Computed values

r2SCAN+D3(BJ) gives TaO₂At (Cmcm, #63) a lowest Γ-point phonon frequency excluding acoustic modes (imaginary reported as negative) of 33.21 1/cm. MEAM (force field) gives Ni₂V₃ (I4/mmm, #139) ([001] axis strained by +2%, remaining dimensions unchanged) (remark: without LO-TO splitting) an ω_max(Γ) of 367 1/cm. HISS gives NiYAs (P6̄m2, #187) a D(E) averaged from about 0.2 eV below to about 0.2 eV above EF of 0.305 states/eV per atom and a ⟨vF⟩ of 5.050 10⁵ m/s. DFT-LDA gives Ir₂Pt (P3̄m1, #164) a mean atomic volume of 14.1 Å3/atom. vdW-DF2 predicts that Hf₄N₄AtBr₃ (Fmm2, #42) has a formation energy of -1.79 eV/atom. PET-MAD-S 1.6 (machine-learned potential) gives Cu₂Mg₂Ba₃As₄ (P3̄m1, #164) a mean atomic volume of 25.9 Å3/atom. r²SCAN predicts that AgYCaSrSe₄ (P2/m, #10) (-1.6% (001) biaxial strain) has a strain energy of 4.079 meV atom⁻¹ and a mean in-plane stress σ∥ (positive = tensile) of -1.577 GPa. optPBE-vdW predicts that GaBP₂ (P4̄m2, #115) (uniaxial [001] strain of -0.5%) has a mean atomic volume of 16.1 Å3/atom. r²SCAN predicts that ZrCdAg₂S₄ (I4̄2m, #121) has a crystal density of 4.616 g/cc, an average nearest-neighbor distance of 2.474 Å, an a of 5.824 Å, a c-axis length of 11.62 Å and an avg. NN distance at the Zr site (4 neighbors) of 2.428 Å. HSE gives SnIn₂STe₂ (P3m1, #156) a mean atomic volume of 29.3 Å3/atom. r²SCAN gives Ba3Sr (Cmmm) an a of 5.038 Å, a unit-cell edge length b of 7.047 Å, a c-axis length of 14.13 Å, a crystal density of 3.306 g/cc and an average nearest-neighbor distance of 4.300 Å. GGA-PBEsol gives PdV₈ (I4/mmm, #139) (under an applied pressure of 3 GPa) (remark: without LO-TO splitting) an ω_max(Γ) of 339 1/cm.